First-principles data

| Crystal | Symmetry | System | Method | Remark | Result |
|---|---|---|---|---|---|
| tetragonal Ba$_{5}$Ca(101) surface | P4/mmm, #123 | 13.7 Å film | PBEsol | - | electron work function 2.37 eV |
| Zr2Pt2GaBi | I-42d | (110) surface, 8.9 Å film | HSE06 | - | calculated direct band gap 0.230 eV |
| tetragonal Mn$_{2}$B | I4/mcm, #140 | Fe incorporated on the Mn sublattice (FeMn), 1 in 16 | HSE06 | - | DOS within ~0.4 eV of E$_{F}$ 0.292 states/eV per atom; spin polarization P close to the Fermi level 19.26 %; net μ$_{spin}$ per cell 40.86 μ_B; maximum site-projected spin moment 2.848 μ_B |
| orthorhombic Cd$_{6}$SSe$_{2}$Te$_{3}$ | Pmm2, #25 | Sb incorporated on the Se sublattice (SbSe), 1 in 4 | r2SCAN | doubtful: the moment doesn't fit the electron count, so bands are partly filled on this k-mesh | net μ$_{spin}$ per cell 0.778 μ_B; maximum site-projected spin moment 0.241 μ_B |